PET-OMat-S (machine-learned potential) gives neutral V_{As} (site 1 of 3) in GaAl5NP2As3 in #8 (36-atom simulation cell, with respect to the elemental phases) a defect formation energy of 2.5 eV. PBEsol predicts that neutral V_{Al} (10-fold site) in Al11La3 in #12 (in the aluminum-rich limit, using a cell of 28 atoms) has a defect formation energy of 1.1 eV. PBE gives neutral V_{Br} in Cd2AsBr in #156 (36-atom simulation cell, with respect to the elemental phases) (remark: doubtful: it includes the strain energy of another functional's geometry) a defect formation energy of 2.7 eV. r2SCAN gives a neutral Al vacancy in ZnAl2S4 in Fd-3m (28-atom cell, from the pure elements) a defect formation energy of 6.9 eV. PBEsol predicts that a neutral Ga vacancy (site 1 of 4) in Ga4AlPAs4 in Cm (30-atom cell, from the pure elements) has a defect formation energy of 3.4 eV. PBEsol gives a neutral Se-on-Te antisite in a sheet of InGaSeTe (36-atom cell, from the pure elements) a defect formation energy of -0.7 eV. LDA gives neutral V_{Pt} in vacancy-ordered double perovskite rubidium chloroplatinate in #225 (36-atom simulation cell, with respect to the elemental phases) (remark: doubtful: it includes the strain energy of another functional's geometry) a defect formation energy of 5.6 eV. PBE predicts that a neutral Na vacancy in rock-salt NaCl in Fm-3m (32-atom cell, Cl-rich) has a defect formation energy of 1.2 eV. revTPSS gives neutral Li_{i} in gamma-magnesium dihydride (in the hydrogen-rich limit, using a cell of 24 atoms) (remark: doubtful: it includes the strain energy of another functional's geometry) a defect formation energy of 1.6 eV. PBEsol+D3(BJ) predicts that neutral V_{Si} in jadeite (AlNaSi2O6) (40-atom simulation cell, with respect to the elemental phases) (remark: doubtful: it includes the strain energy of another functional's geometry) has a defect formation energy of 15.2 eV. PBE gives a neutral Zr vacancy in Zr2AlN in P63/mmc (32-atom cell, from the pure elements) a defect formation energy of 3.5 eV. PBEsol predicts that neutral V_{Pd} in iron palladium (FePd) in #194 (in the iron-rich limit, using a cell of 36 atoms) has a defect formation energy of 2.1 eV. r2SCAN+D4 predicts that neutral V_{P} (next to 3 Al and 1 Ga) in ordered Al0.5Ga1.5NP in #156 (biaxially strained by +2.4% in the (0001) plane, supercell of 32 atoms, pure-element chemical potentials) has a defect formation energy of 3.2 eV. PET-OMat-S+D3(BJ) (machine-learned potential) predicts that neutral V_{Ag} in chalcopyrite silver gallium disulfide in #122 (32-atom simulation cell, with respect to the elemental phases) has a defect formation energy of 0.6 eV. PBEsol+D3(BJ) gives neutral V_{Cu} in ordered CuGaS1.5Se0.5 in #5 (32-atom simulation cell, with respect to the elemental phases) (remark: doubtful: it includes the strain energy of another functional's geometry) a defect formation energy of 0.6 eV. PBE predicts that neutral Si_{Ge} (next to 2 Ge and 2 Si) in Ge2Si in #74 (in the germanium-rich limit, using a cell of 30 atoms) (remark: doubtful: it includes the strain energy of another functional's geometry) has a defect formation energy of -0.1 eV. MACE-MPA-0 (machine-learned potential) predicts that a neutral H interstitial in InGa3Te2S2 in P3m1 (32-atom cell, from the pure elements) (remark: doubtful: it includes the strain energy of another functional's geometry) has a defect formation energy of 0.8 eV. optB86b-vdW gives a neutral Ta vacancy (site 2 of 2) in Hf2Ta3C5 in C2/m (30-atom cell, from the pure elements) (remark: doubtful: it includes the strain energy of another functional's geometry) a defect formation energy of 5.5 eV. r2SCAN+D3(BJ) predicts that neutral V_{Se} (site 3 of 3) in ordered WS0.5Se1.5 in #2 (24-atom simulation cell, with respect to the elemental phases) has a defect formation energy of 3.1 eV. PBE gives neutral V_{Ru} in B2 RuZr in #221 (in the zirconium-rich limit, using a cell of 32 atoms) a defect formation energy of 0.6 eV. PBEsol gives neutral V_{W} in Ta3W2 in #69 (in the tantalum-rich limit, using a cell of 35 atoms) a defect formation energy of 4.1 eV. r2SCAN predicts that neutral Li_{i} in silicon(IV) oxide (SiO2) in #33 (in the silicon-rich limit, using a cell of 24 atoms) (remark: doubtful: it includes the strain energy of another functional's geometry) has a defect formation energy of 1.7 eV. SevenNet-0 (machine-learned potential) predicts that neutral Si_{i} in Pt3CoSi4 in #6 (32-atom simulation cell, with respect to the elemental phases) has a defect formation energy of 1.8 eV. SevenNet-0 (machine-learned potential) predicts that neutral V_{C} (next to 1 Si and 3 Ta) in TaSiC2 in #186 (32-atom simulation cell, with respect to the elemental phases) has a defect formation energy of 1.9 eV. PBE predicts that a neutral W vacancy in Hf3WC4 in R-3m (32-atom cell, from the pure elements) has a defect formation energy of 4.4 eV. PBE predicts that neutral Ni_{Si} (4-fold site) in NiCoSi4 in #166 (24-atom simulation cell, with respect to the elemental phases) has a defect formation energy of 0.8 eV. PBE predicts that neutral O_{i} in ordered Sn0.5Ge0.25Si0.25 in #160 (28-atom simulation cell, with respect to the elemental phases) has a defect formation energy of -2.9 eV. r2SCAN predicts that a neutral Ge-on-Sn antisite (next to 3 Ge and 1 Sn) in Ge2Sn3 in C2/m (30-atom cell, Sn-rich) has a defect formation energy of 0.2 eV. r2SCAN predicts that neutral Te_{S} (site 2 of 3) in ordered ZnS0.6Se0.2Te0.2 in #8 (30-atom simulation cell, with respect to the elemental phases) (remark: doubtful: it includes the strain energy of another functional's geometry) has a defect formation energy of 0.8 eV. PET-MAD-S 1.6 (machine-learned potential) predicts that neutral Au_{Cu} in SnAuCu in #139 (30-atom simulation cell, with respect to the elemental phases) has a defect formation energy of 0.1 eV. PBEsol+D3(BJ) gives a neutral S-on-Hg antisite in HgZn3S4 in P-4m2 (under +1.2% of biaxial strain in the (001) plane (on the ordered crystal's own axes), 32-atom cell, from the pure elements) (remark: doubtful: it includes the strain energy of another functional's geometry) a defect formation energy of 2.0 eV. PET-OMat-S+D3(BJ) (machine-learned potential) gives neutral V_{S} in titanium disulphide (TiS2) in #141 (in the sulfur-rich limit, using a cell of 24 atoms) a defect formation energy of 2.2 eV.